Simulation summary

Q: What does r2SCAN+D3(BJ) give for InSiTe2S (C2, monoclinic) (1 GPa)?
A: The first-shell Te bond distance (max.) is 2.506 Å and the volumetric change is -3.672 %.

Task: estimate the HSE06 result for Pb5SnTe6 (C2/m, monoclinic) (+2.25% (100) biaxial strain).
Answer: first-shell Te bond distance (max.) 3.308 Å